Calculated properties

| formula | case | theory | remark | rotational and vibrational kinetic energy of the Se2 ejected from the front (as it comes clear) [eV] |
|---|---|---|---|---|
| monolayer of WSe2 | one impact of a neutral 50 eV Ar atom, incident along the normal, on a line that passes 1.12 Å from Se at the top and 1.16 Å from W 1.7 Å below the top, slab at 0 K | r²SCAN molecular dynamics | not checked against measurements; one trajectory, not a mean | 1.22 |